According to r²SCAN+rVV10, tetragonal mercury oxide has a principal plasma energy ratio ħω_p,mid/ħω_p,max of 1.
At the r2SCAN level, half-Heusler LiInGe in F-43m (remark: only rough, in a semimetal) shows a principal plasma energy ratio ħω_p,mid/ħω_p,max of 1.
According to r2SCAN, KMo3S3 in P63/m has a principal plasma energy ratio ħω_p,mid/ħω_p,max of 0.01, an avg. imaginary dielectric constant from band-to-band transitions (800–2500 nm) of 0.2, a mean absorption cross section per unit volume of a small sphere in water at wavelengths from 700 to 1350 nm of 0.9 μm² per μm³ and a mean absorption cross section per unit volume of a small sphere in water at wavelengths from 400 to 700 nm of 4.9 μm² per μm³.
At the r²SCAN+rVV10 level, nickel monotelluride in F-43m, cubic shows a principal plasma energy ratio ħω_p,mid/ħω_p,max of 1.
According to r2SCAN, CaPdP in P6_3/mmc, hexagonal has a principal plasma energy ratio ħω_p,mid/ħω_p,max of 1.
According to r2SCAN, AlZr4N5 in P3m1, trigonal has a principal plasma energy ratio ħω_p,mid/ħω_p,max of 1.
According to r2SCAN, TlCu2Te2 in I4/mmm, tetragonal has a principal plasma energy ratio ħω_p,mid/ħω_p,max of 1.
At the r²SCAN+rVV10 level, Bi2SnTe2 in P-3m1, trigonal (remark: only rough, in a semimetal) shows a principal plasma energy ratio ħω_p,mid/ħω_p,max of 1.
At the r²SCAN+rVV10 level, BaCuSi in P6_3/mmc, hexagonal shows a principal plasma energy ratio ħω_p,mid/ħω_p,max of 1.
At the r2SCAN level, Rb2AuTl in I4/mmm, tetragonal shows a principal plasma energy ratio ħω_p,mid/ħω_p,max of 0.56.
According to r2SCAN, Li5Pt3Sb3 in I-4m2 has a principal plasma energy ratio ħω_p,mid/ħω_p,max of 1.
According to r²SCAN+rVV10, Na4BaTe2 in R3m, rhombohedral has a principal plasma energy ratio ħω_p,mid/ħω_p,max of 1.
At the r2SCAN level, LiAgSb in F-43m, cubic shows a principal plasma energy ratio ħω_p,mid/ħω_p,max of 1.
At the r2SCAN level, KBa2Bi3O9 in P-3m1, trigonal shows a principal plasma energy ratio ħω_p,mid/ħω_p,max of 0.88, an avg. imaginary dielectric constant from band-to-band transitions (800–2500 nm) of 1.5, a mean absorption cross section per unit volume of a small sphere in water at wavelengths from 700 to 1350 nm of 42.2 μm² per μm³ and a mean absorption cross section per unit volume of a small sphere in water at wavelengths from 400 to 700 nm of 8.1 μm² per μm³.
According to r2SCAN, KW2O6 in Fm-3m, cubic has a principal plasma energy ratio ħω_p,mid/ħω_p,max of 1, an avg. imaginary dielectric constant from band-to-band transitions (800–2500 nm) of 0.3, a mean absorption cross section per unit volume of a small sphere in water at wavelengths from 700 to 1350 nm of 46.9 μm² per μm³ and a mean absorption cross section per unit volume of a small sphere in water at wavelengths from 400 to 700 nm of 2.8 μm² per μm³.
At the r²SCAN+rVV10 level, AcGaO in Cmcm, orthorhombic shows a principal plasma energy ratio ħω_p,mid/ħω_p,max of 0.99.
According to r2SCAN, SrCu2Si in R-3m, rhombohedral has a principal plasma energy ratio ħω_p,mid/ħω_p,max of 1.
According to r²SCAN+rVV10, Ca2N in R-3m has a principal plasma energy ratio ħω_p,mid/ħω_p,max of 1.
At the r2SCAN level, RbKSn4 in Cm (remark: only rough, in a semimetal) shows a principal plasma energy ratio ħω_p,mid/ħω_p,max of 0.75.
According to r2SCAN, lithium ruthenate in C2/m, monoclinic (remark: only rough, in a semimetal) has a principal plasma energy ratio ħω_p,mid/ħω_p,max of 0.84.
At the r2SCAN level, Li5MgAlSn in R3m shows a principal plasma energy ratio ħω_p,mid/ħω_p,max of 1.
According to r2SCAN, NaZn4Sb3 in P6_3/mmc, hexagonal (remark: only rough, in a semimetal) has a principal plasma energy ratio ħω_p,mid/ħω_p,max of 1.
At the r2SCAN level, NaWO3 in Pm-3m, cubic shows a principal plasma energy ratio ħω_p,mid/ħω_p,max of 1 and a color coordinate difference a* − b* of -106.0.
According to r²SCAN+rVV10, half-Heusler yttrium platinum bismuth (remark: only rough, in a semimetal) has a principal plasma energy ratio ħω_p,mid/ħω_p,max of 1.